Simulation summary

Compound  System  Functional  Defect formation energy [eV]
4H-germanium  point defect $\mathrm{v_{Ge}}^{×}$ (site 2 of 2), 32-atom cell, from the pure elements  Tersoff (force field)  3.62